r2SCAN meta-GGA gives orthorhombic Al₂CuMo in Cmmm a volume of 14 A^3/atom.